Calculated properties

Sb$_3$TeSe$_3$ (I$\bar{4}$3m) by r²SCAN+rVV10, with independent particles => film's extinction coefficient k at 193 nm 1.38, film's refractive index n at 193 nm 1.03
Ca$_3$Pd$_2$Ga$_2$ (Pbcm) by r²SCAN, for the best-conducting or the mean polarisation (remark: above a zero of ε1 at 3.72 eV that is too damped to count) => energy of the lowest plasmon for the best-conducting or the mean polarisation 11.81 eV
Mg$_2$ZnTe$_3$ (Cmc2$_1$) by r²SCAN with independent particles and HSE06's gap => Abbe number 10.1, spread of the onset of absorption between polarisations 0.01 eV, electronic permittivity by independent particles 5.78, limiting solar efficiency of a film 500 nm thick 4.7 %, absorption coefficient at 589 nm 0.00 per μm
Sn$_5$Se$_6$ (C2/m) by the Boltzmann equation for a metal (r²SCAN, scaled by Ziman's formula, with PBEsol's spin-orbit correction) => phonon-limited resistivity at 77 K by Ziman's formula in r2SCAN, with any correction for spin-orbit coupling 32.78 μΩ cm
MnPdO$_4$ (Fdd2) by r²SCAN => density 6.37 g/cm³, cohesive energy 4.32 eV/atom
RbLuZnSe3 (Cmcm), gap: own, wavelength: 589, thickness: 500 by r²SCAN with independent particles and r²SCANh's gap, at 589 nm => refractive index at 589 nm, if that lies below the direct gap 2.381, birefringence at 589 nm, if that lies below the direct gap 0.151
Hf$_3$C$_2$N (Immm) by r²SCAN => phonon-limited resistivity at 300 K along the best direction in r2SCAN 10.40 μΩ cm, ratio of the highest to the lowest resistivity by direction in r2SCAN 1.16, phonon-limited resistivity at 77 K by Ziman's formula in r2SCAN 1.04 μΩ cm, rise of the phonon-limited resistivity with temperature at 300 K in r2SCAN 0.479 % per K, Drude lifetime of the electrons at 300 K in r2SCAN 12.8 fs, plasma energy in r2SCAN 5.84 eV
rock-salt YTe, NM calculation by r²SCAN+rVV10 => density 6.20 g/cm³, cohesive energy 4.95 eV/atom, states at Fermi level 0.564 per eV per atom